[r2SCAN] rhombohedral La6RhIrPt2 (R3, #146): optical absorption per unit volume of a small spherical particle in water between 400 and 700 nm = 18 μm²/μm³, optical absorption per unit volume of a small spherical particle in water between 700 and 1350 nm = 6.4 μm²/μm³
[r2SCAN] orthorhombic MgScCrS4 (Imma, #74): effective mass of electrons = 1.00 m₀